Computed values

Crystal	Symmetry	System	Theory	Result
Mg2Cd3Se2Te3	Imm2	-	DFT (r2SCAN)	lattice constant a 4.496 Å; lattice constant b 4.501 Å; lattice constant c 31.49 Å
YAuOSe	Cmme	N_O, 1 in 8	DFT (r2SCAN)	lattice constant a 5.664 Å; lattice constant b 5.596 Å; lattice constant c 9.582 Å; mean distance from the doped site to its 4 nearest neighbours 2.216 Å; change in volume per atom 0.912 %
VNi2Ge	P21/m	-	DFT (r2SCAN)	lattice constant a 5.048 Å; lattice constant b 3.780 Å; lattice constant c 5.217 Å; density 8.325 g/cm³; mean distance to the nearest neighbour 2.390 Å; β of the conventional cell 105.1 °
In2Cu2Sn	C2/c	-	DFT-PBEsol	lattice constant a 11.39 Å; lattice constant b 6.017 Å; lattice constant c 6.667 Å; density 8.027 g/cm³; mean distance to the nearest neighbour 2.579 Å; β of the conventional cell 120.6 °
Ni4ZnAl3	P4/mmm	-	DFT (r2SCAN)	lattice constant a 2.866 Å; lattice constant c 11.38 Å
Fe2CoPt3	P4/mmm	Pd_Pt (site 3 of 4), 16.7% Pd	DFT-PBEsol	lattice constant a 2.669 Å; lattice constant c 22.25 Å; mean distance from the doped site to its 12 nearest neighbours 2.647 Å; change in volume per atom -0.239 %
Hg5O4Br2	Ibam	Al_Hg (site 1 of 3), 1 in 20	DFT (r2SCAN)	lattice constant a 6.168 Å; lattice constant b 12.02 Å; lattice constant c 11.78 Å; mean distance from the doped site to its 4 nearest neighbours 1.798 Å; change in volume per atom -0.743 %
Ti3PdAl2	Cmmm	-	DFT (r2SCAN)	lattice constant a 3.815 Å; lattice constant b 11.84 Å; lattice constant c 4.175 Å; density 5.356 g/cm³; mean distance to the nearest neighbour 2.706 Å; shortest distance between two atoms 2.688 Å
ScZrAl	I4mm	Ta_Zr, 1 in 9	DFT (r2SCAN)	lattice constant a 3.160 Å; lattice constant c 12.43 Å; mean distance from the doped site to its 12 nearest neighbours 3.054 Å; change in volume per atom -1.298 %
MgCdTe2	Pmc21	Ag_Mg, 1 in 8	DFT (r2SCAN)	lattice constant a 4.604 Å; lattice constant b 7.935 Å; lattice constant c 7.534 Å; mean distance from the doped site to its 4 nearest neighbours 2.781 Å; change in volume per atom -0.347 %
GaBiTe2	R-3m	S_Te, 1 in 14	DFT (r2SCAN)	lattice constant a 4.428 Å; mean distance from the doped site to its 6 nearest neighbours 2.919 Å
Ca3Zn2Ga9	C2/m	In_Ga (12-fold site), 1 in 18	DFT (r2SCAN)	lattice constant a 13.53 Å; lattice constant b 9.806 Å; lattice constant c 4.306 Å; mean distance from the doped site to its 12 nearest neighbours 3.068 Å; change in volume per atom 1.550 %
IrCo2Al4	R-3m	-	DFT (r2SCAN)	lattice constant a 4.083 Å; lattice constant c 19.45 Å
LaPt4CuAl2	C2/m	-	DFT (r2SCAN)	lattice constant a 7.315 Å; lattice constant b 4.241 Å; lattice constant c 9.269 Å; density 12.40 g/cm³; mean distance to the nearest neighbour 2.630 Å; mean distance from Al to its 7 nearest neighbours 2.593 Å
TaMo4CN4	P3m1	-	DFT (r2SCAN)	lattice constant a 2.893 Å; lattice constant c 14.17 Å
stannite-type Cu2ZnGeSe4	-	Ga_Cu, 1 in 8	DFT (r2SCAN)	lattice constant a 5.651 Å; lattice constant c 11.23 Å; mean distance from the doped site to its 4 nearest neighbours 2.447 Å; change in volume per atom 2.993 %
Co2HfSi2	I4/mmm	Fe_Si, 1 in 10	DFT (r2SCAN)	lattice constant a 3.699 Å; lattice constant c 9.555 Å; mean distance from the doped site to its 5 nearest neighbours 2.257 Å; change in volume per atom 0.032 %
Cu2GeO3	Cc	Si substituting for Ge, 16.7% Si	hybrid DFT (HSE06)	lattice constant a 5.709 Å; lattice constant b 10.54 Å; lattice constant c 5.354 Å; mean distance from the doped site to its 4 nearest neighbours 1.641 Å; change in volume per atom -1.326 %
PdSi3P2	P1	In_Si (site 6 of 6), 1 in 18	DFT (r2SCAN)	lattice constant a 4.854 Å; lattice constant b 5.592 Å; lattice constant c 8.145 Å; mean distance from the doped site to its 4 nearest neighbours 2.521 Å; change in volume per atom 1.681 %
TaNbN2	Imm2	Zr_Nb, 11.1% Zr	DFT (r2SCAN)	lattice constant a 2.905 Å; lattice constant b 2.909 Å; lattice constant c 10.33 Å; mean distance from the doped site to its 6 nearest neighbours 2.282 Å; change in volume per atom 0.599 %
Mg3MnN3	P-3	-	DFT-PBEsol	lattice constant a 6.717 Å; lattice constant c 4.331 Å
Pt3Au	Cmmm	Ga_Au, 1 in 8	DFT (r2SCAN)	lattice constant a 5.606 Å; lattice constant b 8.006 Å; lattice constant c 2.801 Å; mean distance from the doped site to its 12 nearest neighbours 2.769 Å; change in volume per atom -0.663 %
In5AlP6	C2	Te_P (site 3 of 3), 1 in 18	DFT (r2SCAN)	lattice constant a 13.10 Å; lattice constant b 5.883 Å; lattice constant c 8.344 Å; mean distance from the doped site to its 4 nearest neighbours 2.840 Å; change in volume per atom 2.491 %
MgBi2O4	C2/m	Se_O (next to 1 Bi and 2 Mg), 1 in 16	hybrid DFT (HSE06)	lattice constant a 11.06 Å; lattice constant b 3.661 Å; lattice constant c 6.772 Å; mean distance from the doped site to its 3 nearest neighbours 2.820 Å; change in volume per atom 11.78 %
SbAsS3	Pnma	-	r²SCAN+D3(BJ)	lattice constant a 11.25 Å; lattice constant b 3.707 Å; lattice constant c 11.29 Å
MoIr3	P63/mmc	Zr_Ir, 5.56% Zr	DFT (r2SCAN)	lattice constant a 5.531 Å; lattice constant c 4.421 Å; mean distance from the doped site to its 12 nearest neighbours 2.784 Å; change in volume per atom 1.863 %
Ruddlesden-Popper Ba2SnO4	I4/mmm	Cu_Sn, 1 in 5	DFT (r2SCAN)	lattice constant a 4.137 Å; lattice constant c 13.21 Å; mean distance from the doped site to its 6 nearest neighbours 1.995 Å; change in volume per atom -1.800 %
KCu4S3	P4/mmm	Y_K, 1 in 4	DFT (r2SCAN)	lattice constant a 3.814 Å; lattice constant c 9.271 Å; mean distance from the doped site to its 20 nearest neighbours 3.560 Å; change in volume per atom -2.735 %
In4Ga2AlP7	Cm	-	DFT (r2SCAN)	lattice constant a 13.38 Å; lattice constant b 4.033 Å; lattice constant c 12.14 Å
RbKSr2I6	R3	Se_I (site 1 of 2), 1 in 18	hybrid DFT (HSE06)	lattice constant a 8.747 Å; lattice constant c 22.46 Å; mean distance from the doped site to its 4 nearest neighbours 3.425 Å; change in volume per atom -0.658 %
YClBr2	C2/m	Se_Br, 1 in 16	r²SCAN+D3(BJ)	lattice constant a 7.101 Å; lattice constant b 11.98 Å; lattice constant c 6.734 Å; mean distance from the doped site to its 2 nearest neighbours 2.852 Å; change in volume per atom -0.680 %
Hf3Zr5N8	P-1	-	DFT (r2SCAN)	lattice constant a 3.222 Å; lattice constant b 5.604 Å; lattice constant c 10.70 Å